With DFT-r2SCAN, we obtain for a tantalum-on-hafnium substitution (TaHf) in o-HfO2 (space group Pca21) a d_min(Ta–O), q = -5 of 2.08 angstrom and a displacement of Ta from the lattice site in charge state -5 of 0.66 angstrom.
With DD-RSH-CAM, we obtain for a tantalum interstitial (Ta_i) in ferroelectric LiNbO3 (space group R3c) (remark: the guest may have taken a host atom's site; this charge state isn't settled) a d_min(Ta–O), q = +5 of 1.91 angstrom and a d_min(Ta–O), q = +4 of 1.92 angstrom.
Calculations on a tantalum-on-hafnium substitution (TaHf) in ordered Hf0.5Zr0.5O2 (space group P21) (alloy with ordered site occupancies) with DD-RSH-CAM yield a d_min(Ta–O), q = -2 of 2.05 angstrom, a displacement of Ta from the lattice site in charge state -2 of 0.48 angstrom, a d_min(Ta–O), q = -3 of 1.98 angstrom and a displacement of Ta from the lattice site in charge state -3 of 0.59 angstrom.
Calculations on a tantalum-on-tellurium substitution (TaTe) in alpha-O2Te (space group P41212) with DD-RSH-CAM yield a d_min(Ta–O), q = +1 of 1.76 angstrom, a displacement of Ta from the lattice site in charge state +1 of 0.26 angstrom, a d_min(Ta–O), q = -1 of 1.82 angstrom and a displacement of Ta from the lattice site in charge state -1 of 0.11 angstrom.
Calculations on a tantalum interstitial (Ta_i) in tetragonal BaO3Ti (space group P4mm) with DFT-r2SCAN (remark: the perfect host is probably unstable at 0 K; the guest may have taken a host atom's site; this charge state isn't settled) yield a d_min(Ta–O), q = +5 of 1.87 angstrom and a d_min(Ta–O), q = +4 of 1.90 angstrom.
With DFT-HSE06, we obtain for a tantalum interstitial (Ta_i) in sinoite (N2OSi2) a d_min(Ta–O), q = -2 of 1.89 angstrom and a d_min(Ta–N), q = -3 of 2.24 angstrom.
With DD-RSH-CAM, we obtain for Ta on Y's site in cubic Y2O3 (space group Ia-3) (on the 24d site with 6 O neighbours at a mean 2.28 Å) a d_min(Ta–O), q = +2 of 1.97 angstrom, a displacement of Ta from the lattice site in charge state +2 of 0.04 angstrom, a d_min(Ta–O), q = +1 of 2.00 angstrom, a displacement of Ta from the lattice site in charge state +1 of 0.04 angstrom, a d_min(Ta–O), q = 0 of 1.96 angstrom and a displacement of Ta from the lattice site in charge state 0 of 0.55 angstrom.